We ran r2SCAN + Boltzmann transport with electron-phonon scattering on rock-salt scandium monosulfide (space group Fm-3m, #225) (remark: this method missed its lab check) and found that its phonon contribution to the electrical resistivity at 295 K is 32.7 micro-ohm cm and its electron mean free path λ at 295 K, from the ρλ product and the phonon-limited resistivity is 2.64 nm. When NiAs-type nickel bismuthide is calculated with r2SCAN + Boltzmann transport (remark: this method missed its lab check), the electron-phonon resistivity at 295 K along [100] is 9.24 micro-ohm cm, the ρ$_c$(295 K), phonon-limited is 12.6 micro-ohm cm and the ρ$_{ph}$,avg at 295 K (average over directions) is 10.1 micro-ohm cm. When C11b molybdenum disilicide is calculated with r2SCAN with spin–orbit coupling + Boltzmann transport (remark: the same calculation in r2SCAN missed its lab check), the electron-phonon resistivity at 295 K along [100] is 18.2 micro-ohm cm, the ρ$_c$(295 K), phonon-limited is 12.2 micro-ohm cm and the ρ$_{ph}$,avg at 295 K (average over directions) is 15.7 micro-ohm cm. We ran PBEsol + Boltzmann transport on CaCo$_2$Si$_2$ (calcium cobalt silicide) (space group I4/mmm, #139) (remark: the same calculation in r2SCAN missed its lab check) and found that its electron-phonon resistivity at 295 K along [100] is 13.8 micro-ohm cm, its ρ$_c$(295 K), phonon-limited is 8.56 micro-ohm cm and its ρ$_{ph}$,avg at 295 K (average over directions) is 11.5 micro-ohm cm. We ran PBEsol + Boltzmann transport on the Mg-Cu compound Mg$_2$Cu (space group Fddd, #70) (cell axes in order of increasing length a, b, c) (remark: the same calculation in r2SCAN missed its lab check) and found that its electron-phonon resistivity at 295 K along [100] is 4.87 micro-ohm cm, its electrical resistivity due to phonon scattering at 295 K, current along b is 6.00 micro-ohm cm, its ρ$_c$(295 K), phonon-limited is 6.74 micro-ohm cm and its ρ$_{ph}$,avg at 295 K (average over directions) is 5.76 micro-ohm cm. We ran RPBE + Boltzmann transport with electron-phonon scattering on beta-zirconium monosilicide (space group Cmcm, #63) (cell edges c, a, b in order of increasing length) (remark: the same calculation in r2SCAN missed its lab check) and found that its electron-phonon resistivity at 295 K along [100] is 15.2 micro-ohm cm, its electrical resistivity due to phonon scattering at 295 K, current along b is 14.7 micro-ohm cm, its ρ$_c$(295 K), phonon-limited is 11.5 micro-ohm cm, its resistivity due to phonon scattering at T = 295 K (1/σ$_{avg}$, with σ averaged over directions) is 13.6 micro-ohm cm and its electron mean free path λ at 295 K, from the ρλ product and the phonon-limited resistivity is 17.5 nm. When the Li-Pd compound LiPd (space group P-6m2, #187) is calculated with r2SCAN with spin–orbit coupling + Boltzmann transport (remark: the same calculation in r2SCAN missed its lab check), the electron-phonon resistivity at 295 K along [100] is 2.31 micro-ohm cm, the ρ$_c$(295 K), phonon-limited is 9.64 micro-ohm cm and the ρ$_{ph}$,avg at 295 K (average over directions) is 3.09 micro-ohm cm. When Ni2ScAl (space group Fm-3m) is calculated with RPBE + Boltzmann transport (remark: the same calculation in r2SCAN missed its lab check), the phonon contribution to the electrical resistivity at 295 K is 14.1 micro-ohm cm, the phonon contribution to the electrical resistivity at 373 K is 18.0 micro-ohm cm and the phonon contribution to the electrical resistivity at 673 K is 33.1 micro-ohm cm. When Ti$_3$B$_4$ (titanium boride) (space group Immm, #71) is calculated with RPBE + Boltzmann transport (remark: the same calculation in r2SCAN missed its lab check), the electron-phonon resistivity at 295 K along [100] is 8.84 micro-ohm cm, the electrical resistivity due to phonon scattering at 295 K, current along b is 17.8 micro-ohm cm, the ρ$_c$(295 K), phonon-limited is 19.9 micro-ohm cm and the ρ$_{ph}$,avg at 295 K (average over directions) is 13.7 micro-ohm cm. When Pt2Si (space group I4/mmm) is calculated with r2SCAN + Boltzmann transport (remark: this method missed its lab check), the electron-phonon resistivity at 295 K along [100] is 4.60 micro-ohm cm, the ρ$_c$(295 K), phonon-limited is 3.39 micro-ohm cm and the ρ$_{ph}$,avg at 295 K (average over directions) is 4.11 micro-ohm cm. When D022 tantalum trialuminide (space group I4/mmm, #139) (tetragonal D0_22-ordered, space group I4/mmm (No. 139)) is calculated with r2SCAN + Boltzmann transport (remark: this method missed its lab check), the electron-phonon resistivity at 295 K along [100] is 23.1 micro-ohm cm, the ρ$_c$(295 K), phonon-limited is 25.0 micro-ohm cm and the ρ$_{ph}$,avg at 295 K (average over directions) is 23.7 micro-ohm cm. We ran r2SCAN with spin–orbit coupling + Boltzmann transport on WC-type tantalum nitride (remark: the same calculation in r2SCAN missed its lab check) and found that its electron-phonon resistivity at 295 K along [100] is 39.4 micro-ohm cm, its ρ$_c$(295 K), phonon-limited is 37.7 micro-ohm cm and its ρ$_{ph}$,avg at 295 K (average over directions) is 38.8 micro-ohm cm. We ran RPBE + Boltzmann transport with electron-phonon scattering on ScGe (space group Cmcm) (axes c < a < b) (remark: the same calculation in r2SCAN missed its lab check) and found that its electron-phonon resistivity at 295 K along [100] is 65.7 micro-ohm cm, its electrical resistivity due to phonon scattering at 295 K, current along b is 35.3 micro-ohm cm, its ρ$_c$(295 K), phonon-limited is 11.9 micro-ohm cm, its resistivity due to phonon scattering at T = 295 K (1/σ$_{avg}$, with σ averaged over directions) is 23.5 micro-ohm cm and its electron mean free path λ at 295 K, from the ρλ product and the phonon-limited resistivity is 7.48 nm. When CaCu$_2$Si$_2$ (calcium copper silicide) (space group I4/mmm, #139) is calculated with PBEsol + Boltzmann transport (remark: the same calculation in r2SCAN missed its lab check), the electron-phonon resistivity at 295 K along [100] is 9.40 micro-ohm cm, the ρ$_c$(295 K), phonon-limited is 6.59 micro-ohm cm and the ρ$_{ph}$,avg at 295 K (average over directions) is 8.23 micro-ohm cm. When dinickel boride (space group I4/mcm, #140) is calculated with r2SCAN + Boltzmann transport with electron-phonon scattering (remark: this method missed its lab check), the electron-phonon resistivity at 295 K along [100] is 9.47 micro-ohm cm, the ρ$_c$(295 K), phonon-limited is 6.06 micro-ohm cm, the resistivity due to phonon scattering at T = 295 K (1/σ$_{avg}$, with σ averaged over directions) is 7.98 micro-ohm cm and the electron mean free path λ at 295 K, from the ρλ product and the phonon-limited resistivity is 9.70 nm. We ran r2SCAN with spin–orbit coupling + Boltzmann transport on rock-salt lutetium monosulfide (remark: the same calculation in r2SCAN missed its lab check; the phonons aren't converged; the mean free path is too short for Boltzmann transport to be reliable) and found that its phonon contribution to the electrical resistivity at 295 K is 27.8 micro-ohm cm, its phonon contribution to the electrical resistivity at 373 K is 35.3 micro-ohm cm and its phonon contribution to the electrical resistivity at 673 K is 62.7 micro-ohm cm. When niobium tin carbide MAX phase is calculated with RPBE + Boltzmann transport (remark: the same calculation in r2SCAN missed its lab check), the electron-phonon resistivity at 295 K along [100] is 13.6 micro-ohm cm, the ρ$_c$(295 K), phonon-limited is 29.3 micro-ohm cm and the ρ$_{ph}$,avg at 295 K (average over directions) is 16.6 micro-ohm cm. When Ti$_6$O (titanium oxide) (space group P-31m, #162) is calculated with r2SCAN + Boltzmann transport with electron-phonon scattering (remark: this method missed its lab check), the electron-phonon resistivity at 295 K along [100] is 92.6 micro-ohm cm, the ρ$_c$(295 K), phonon-limited is 41.2 micro-ohm cm, the resistivity due to phonon scattering at T = 295 K (1/σ$_{avg}$, with σ averaged over directions) is 65.4 micro-ohm cm and the electron mean free path λ at 295 K, from the ρλ product and the phonon-limited resistivity is 2.82 nm. When beta-MoNi$_4$ is calculated with r2SCAN + Boltzmann transport with electron-phonon scattering (remark: this method missed its lab check), the electron-phonon resistivity at 295 K along [100] is 38.3 micro-ohm cm, the ρ$_c$(295 K), phonon-limited is 26.1 micro-ohm cm, the resistivity due to phonon scattering at T = 295 K (1/σ$_{avg}$, with σ averaged over directions) is 33.2 micro-ohm cm and the electron mean free path λ at 295 K, from the ρλ product and the phonon-limited resistivity is 3.22 nm. We ran RPBE + Boltzmann transport with electron-phonon scattering on antifluorite dirhodium phosphide (remark: the same calculation in r2SCAN missed its lab check) and found that its phonon contribution to the electrical resistivity at 295 K is 4.40 micro-ohm cm and its electron mean free path λ at 295 K, from the ρλ product and the phonon-limited resistivity is 22.4 nm. When C40 tantalum disilicide is calculated with r2SCAN + Boltzmann transport with electron-phonon scattering (remark: this method missed its lab check), the electron-phonon resistivity at 295 K along [100] is 37.5 micro-ohm cm, the ρ$_c$(295 K), phonon-limited is 20.5 micro-ohm cm, the resistivity due to phonon scattering at T = 295 K (1/σ$_{avg}$, with σ averaged over directions) is 29.4 micro-ohm cm and the electron mean free path λ at 295 K, from the ρλ product and the phonon-limited resistivity is 6.76 nm. We ran RPBE + Boltzmann transport with electron-phonon scattering on B2 LiAg (remark: the same calculation in r2SCAN missed its lab check) and found that its phonon contribution to the electrical resistivity at 295 K is 7.35 micro-ohm cm and its electron mean free path λ at 295 K, from the ρλ product and the phonon-limited resistivity is 14.5 nm. When TaNiB (space group Cmcm) (axes c < a < b) is calculated with r2SCAN + Boltzmann transport with electron-phonon scattering (remark: this method missed its lab check), the electron-phonon resistivity at 295 K along [100] is 13.0 micro-ohm cm, the electrical resistivity due to phonon scattering at 295 K, current along b is 67.3 micro-ohm cm, the ρ$_c$(295 K), phonon-limited is 16.7 micro-ohm cm, the resistivity due to phonon scattering at T = 295 K (1/σ$_{avg}$, with σ averaged over directions) is 19.8 micro-ohm cm and the electron mean free path λ at 295 K, from the ρλ product and the phonon-limited resistivity is 7.86 nm. When the Al-Mo compound Al$_8$Mo$_3$ (space group C2/m, #12) is calculated with r2SCAN with spin–orbit coupling + Boltzmann transport (remark: the same calculation in r2SCAN missed its lab check; it has a gap in HSE06, so may be no metal), the phonon-limited resistivity at 295 K, xx component, along a is 179 micro-ohm cm, the ρ$_{yy}$ at 295 K (phonon-limited, along b) is 362 micro-ohm cm, the intrinsic (phonon) electrical resistivity ρ$_{zz}$ at 295 K is 174 micro-ohm cm, the off-diagonal xz component of the phonon-limited resistivity tensor at 295 K is -41.4 micro-ohm cm and the ρ$_{ph}$,avg at 295 K (average over directions) is 203 micro-ohm cm. When β1-Cu$_3$Al is calculated with r2SCAN + Boltzmann transport with electron-phonon scattering (remark: this method missed its lab check; the lattice has imaginary phonons at 295 K in one or more functionals; the phonons aren't converged), the phonon contribution to the electrical resistivity at 295 K is 4.29 micro-ohm cm and the electron mean free path λ at 295 K, from the ρλ product and the phonon-limited resistivity is 16.7 nm. When YNi$_4$Si (yttrium nickel silicide) (space group Cmmm, #65) (with lattice parameters ordered a < b) is calculated with r2SCAN + Boltzmann transport (remark: this method missed its lab check), the electron-phonon resistivity at 295 K along [100] is 19.1 micro-ohm cm, the electrical resistivity due to phonon scattering at 295 K, current along b is 11.8 micro-ohm cm, the ρ$_c$(295 K), phonon-limited is 14.9 micro-ohm cm and the ρ$_{ph}$,avg at 295 K (average over directions) is 14.7 micro-ohm cm. When the Ca-Ag compound CaAg (space group Cmcm, #63) is calculated with r2SCAN + Boltzmann transport (remark: this method missed its lab check), the electron-phonon resistivity at 295 K along [100] is 15.1 micro-ohm cm, the electrical resistivity due to phonon scattering at 295 K, current along b is 13.5 micro-ohm cm, the ρ$_c$(295 K), phonon-limited is 7.48 micro-ohm cm and the ρ$_{ph}$,avg at 295 K (average over directions) is 11.0 micro-ohm cm. When AuCu3-type MgPd$_3$ is calculated with r2SCAN with spin–orbit coupling + Boltzmann transport (remark: the same calculation in r2SCAN missed its lab check), the phonon contribution to the electrical resistivity at 295 K is 8.96 micro-ohm cm, the phonon contribution to the electrical resistivity at 373 K is 11.4 micro-ohm cm and the phonon contribution to the electrical resistivity at 673 K is 20.4 micro-ohm cm. We ran PBEsol + Boltzmann transport on fluorite-type AuGa$_2$ (remark: the same calculation in r2SCAN missed its lab check) and found that its phonon contribution to the electrical resistivity at 295 K is 9.50 micro-ohm cm, its phonon contribution to the electrical resistivity at 373 K is 12.1 micro-ohm cm and its phonon contribution to the electrical resistivity at 673 K is 22.0 micro-ohm cm. When the Ti-Rh compound Ti$_2$Rh (space group I4/mmm, #139) is calculated with RPBE + Boltzmann transport with electron-phonon scattering (remark: the same calculation in r2SCAN missed its lab check), the electron-phonon resistivity at 295 K along [100] is 9.59 micro-ohm cm, the ρ$_c$(295 K), phonon-limited is 17.6 micro-ohm cm, the resistivity due to phonon scattering at T = 295 K (1/σ$_{avg}$, with σ averaged over directions) is 11.3 micro-ohm cm and the electron mean free path λ at 295 K, from the ρλ product and the phonon-limited resistivity is 13.3 nm. We ran PBEsol + Boltzmann transport on Li (space group Im-3m) and found that its phonon contribution to the electrical resistivity at 295 K is 11.0 micro-ohm cm, its phonon contribution to the electrical resistivity at 373 K is 14.3 micro-ohm cm and its phonon contribution to the electrical resistivity at 673 K is 26.1 micro-ohm cm. When nickel disilicide (space group Fm-3m, #225) is calculated with PBEsol + Boltzmann transport with electron-phonon scattering (remark: the same calculation in r2SCAN missed its lab check), the phonon contribution to the electrical resistivity at 295 K is 10.9 micro-ohm cm and the electron mean free path λ at 295 K, from the ρλ product and the phonon-limited resistivity is 11.8 nm.